Simulation summary

Ni2GeSi (Pmn21), (010) surface, 10.7 Å film by optB88-vdW → work function 4.65 eV
TaVH (Fdd2) by DFT-LDA → density of states within about 0.4 eV of the Fermi level 0.636 states/eV per atom
monoclinic hafnium oxide (010) (P21/c), slab thickness = 7.8 Å by DFT (PBE) → ionization energy 3.79 eV
ZrTa4C5 (R-3m), molybdenum-on-zirconium substitution, 1 of 4 replaced by DFT (r2SCAN) → substitution energy 2.57 eV
ordered W0.5Mo0.5 (100) (Cmmm), slab thickness = 9.5 Å by DFT (PBE) → density of states within about 0.2 eV of the Fermi level 1.031 states/eV per atom
Ag3NbO4 (C2/c) by DFT (r2SCAN) (remark: doubtful: it includes the strain energy of another functional's geometry) → energy of formation -1.32 eV/atom
InGaP2 (Pmn21), neutral Ga-on-P antisite (next to 3 Ga and 1 In), under -2.25% of biaxial strain in the (001) plane, 32-atom cell by DFT-LDA → calculated widest gap near the Fermi level 0.284 eV, calculated gap between filled and empty levels 0.000 eV; vs lab value: undoped InGaP2 (phase not stated): band gap 1.8 eV
CdSnP2 (P3m1), (11-20) surface, 6.2 Å film by WC → electron affinity 5.10 eV; vs lab value: CdSnP2 (chalcopyrite, I-42d): electron affinity 4.41 eV